Calculated properties

LDA predicts that the (010) surface of Pt4Pd3 (Immm) (5.9 Å film) has a DOS near E_F (about ±0.2 eV) of 2.120 states/eV per atom.
GAM predicts that Ti-site Hf in TiTaW4 (Cmmm) (1 in every 6 substituted) has a DOS near E_F (about ±0.4 eV) of 0.765 states/eV per atom.